Within r2SCAN+rVV10, a free-standing HfO$_2$ slab (parent phase: monoclinic P21/c, orientation: (001), cation layers: 6) (2×1 supercell, non-passivated, 2 Lu_Hf and 1 V_O in each 53 Å² cell, dopants placed in the outermost cation layer) (remark: not checked against measurements) is found to have a mean effective coordination number (ECoN) of Lu of 4.55, an average Lu bond length of 2.147 Å, an average net Bader charge per Lu atom of 2.09 e, a nearest-neighbor Lu–Lu distance of 4.11 Å, a min. V_O–Lu spacing of 2.33 Å and an average change in host bond vectors far from the dopant sites of 0.02 Å.

a free-standing (101) slab of tetragonal (P42/nmc) Hf$_{0.5}$Zr$_{0.5}$O$_2$ with 6 cation layers (indexed to a 3.6 × 3.6 × 5.2 Å unit cell, Hf and Zr on alternate planes, unpassivated slab, 2 Lu in place of Hf and 1 missing O per 45 Å² in-plane cell, dopants in the innermost layers) was studied in r2SCAN+rVV10 (remark: not checked against measurements; the doped film is only metastable), where its mean effective coordination number (ECoN) of Lu equals 7.0, its average Lu bond length equals 2.261 Å, its average net Bader charge per Lu atom equals 2.15 e, its nearest-neighbor Lu–Lu distance equals 3.53 Å, its min. V_O–Lu spacing equals 4.14 Å and its average change in host bond vectors far from the dopant sites equals 0.13 Å.